An O vacancy (charge +1; the missing O was bonded to 2 In and 1 Ga; nearest metals Ga at 1.8 Å, In at 2.5 Å, In at 2.6 Å, Ga at 2.9 Å and In at 3.6 Å) in amorphous In-Ga mixed oxide with a molar In-to-Ga ratio of 3:1 was studied in hybrid DFT (HSE06) (remark: not checked against measurements; a learned potential made the glass; it may ionize in a larger cell), where its relative energy E$_{rel}$ (zero at the mean of the two neighboring charge states, positive for a never-stable form) equals 0.31 eV. Within rev-vdW-DF2, an ordered monolayer of the carboxylic acid C12H24O2 (R-COOH → RCOO* + ½ H2, R = undecyl) on bare Pt(111) surface (grafting density 4.28 molecules/nm², 2 per simulation cell) (remark: this kind of calculation missed its lab check; such tilts were far too large) is found to have an average chain tilt angle with respect to the surface normal of 42.5 degrees. Within HSE06 on r2SCAN geometries, an O atom (bonded to 3 In and 1 Zn; 2.86 Å from the defect) at an O vacancy with one H 3.5 Å away (charge -1; as H on metal; the missing O was bonded to 2 In and 1 Ga; the metals nearest to the vacant site are In at 1.7 Å, In at 1.8 Å, In at 2.1 Å, In at 3.0 Å and In at 3.6 Å) in amorphous phase of In-Ga-Zn-O with 4:1:1 cation stoichiometry (remark: such values missed their lab check; a learned potential made the glass; it may ionize in a larger cell; metals trap two of the electrons, and in HSE06 such forms are almost never as stable as charge +1) is found to have a ¹⁷O C_Q of 3.14 MHz. Within HSE06 on r2SCAN geometries, a Zn atom (bonded to 4 O; 2.91 Å from the defect) at interstitial H (charge -1; as a hydroxyl; nearest metals Zn at 2.3 Å, Zn at 2.4 Å, Ga at 2.7 Å, Zn at 2.9 Å and Ga at 3.0 Å) in amorphous phase of In-Ga-Zn-O with 2:1:3 cation stoichiometry (remark: such values missed their lab check; a learned potential made the glass; it may ionize in a larger cell; metals trap two of the electrons, and in HSE06 such forms are almost never as stable as charge +1; the sign means little, as η is near 1) is found to have a QCC C_Q for Zn-67 of -16.7 MHz.